Computed values

Formula  Space group  System  Method  Remark  Result
pristine TiN (100) facet  -  surface Ti atom (bonded to 5 N, and to Al of the adsorbate; 0.2 Å below the adsorbate-free surface's top heavy atom) beside the adsorbed product of the step AlMe2(OiPr) → AlMe(OiPr)* + Me*, coverage = 0.86/nm2  RPBE ΔSCF on r2SCAN+rVV10 geometries  its lab check passed, but had no case like this; the program warned about the relaxation's electronic state; the product may have lower forms  core-level Ti 2p3/2 binding-energy shift (relative to the substrate's own line) -0.35 eV
gaseous InCl(NH3)  -  name: amminechloroindium  binary-encounter-Bethe (BEB) theory on G0W0 levels//ωB97X-D3(BJ)  not checked against measurements  electron energy at the peak of the ionization cross section 68 eV
titanium carbide  Fm-3m, No. 225  I at a vacancy trap on the C sublattice, I coordinated by 6 Ti and 12 C  r2SCAN  -  Bader charge of I -0.51 e; Bader volume of I 19.7 Å³
wurtzite ZnO containing 25 at.% calcium relative to total cations  -  (0001) film, +2% biaxial strain, Zn36Ca12O48 SQS cell, homogeneous polarization switching via the h-BN-like structure  HSE06 on r2SCAN+rVV10 geometries  -  theoretical band gap (at the transition state) 3.4 eV